First-principles data

Crystal, System, Method, Remark, Orders of magnitude by which uptake on Mo(110) is faster than on SiO2 at 150 °C, Orders of magnitude by which uptake on Mo(110) is faster than on SiO2 at 250 °C, Orders of magnitude by which uptake on Mo(110) is faster than on SiO2 at 350 °C
bare Mo(110) surface relative to amorphous SiO2 with 4.1 OH nm⁻², "initial uptake of bis(tert-butylimido)bis(dimethylamido)molybdenum after the inhibitor butylphosphonic acid (100 Pa; a layer with a one-molecule gap in each cell wherever it stays), precursor supplied at 10 Pa", transition-state theory on r²SCAN+rVV10 (no better than guessing on published processes), "this method missed its lab check on sticking probabilities; first steps on ideal surfaces, not a film's selectivity; one patch of a glass that a learned potential made; the slab has a lower form; this approach missed its lab check on selectivity; uptake on Mo(110) may be too low; uptake on SiO2 is rough", -50.7, -40.7, -33.9